Calculated properties

With r2SCAN+D3(BJ), we obtain for ordered HgSe0.8Te0.2 (R3m) (remark: doubtful: it includes the strain energy of another functional's geometry) a ΔH_f of -0.2 eV per atom.
Calculations on ordered Sn0.5Si0.5O2 (P2/c) with DFT (LDA) (remark: doubtful: it includes the strain energy of another functional's geometry) yield a ΔH_f of -2.5 eV per atom.
With DFT (LDA), we obtain for Ga2AlBN4 (P3m1) a ΔH_f of -1.0 eV per atom.
With SevenNet-l3i5 (machine-learned potential), we obtain for Y2Si (Cmcm) a ΔH_f of -0.6 eV per atom.